Computed values

- SrNi2P2 in I4/mmm, no. 139: DFT-r2SCAN volume 16.8 Å³/atom
- ordered Zr0.25Ti0.75S2 in R-3m, no. 166: rVV10 formation energy -1.48 eV/atom
- Co4Cu5 in I4/mmm, no. 139: MACE-MPA-0 (machine-learned potential) bulk modulus 153 GPa
- NiPt2Cu3 in Pmmm, no. 47: HSEsol density of states within about 0.2 eV of the Fermi level 0.325 states/eV per atom, spin polarisation near the Fermi level -30.57 %, largest spin moment on one atom 1.262 μB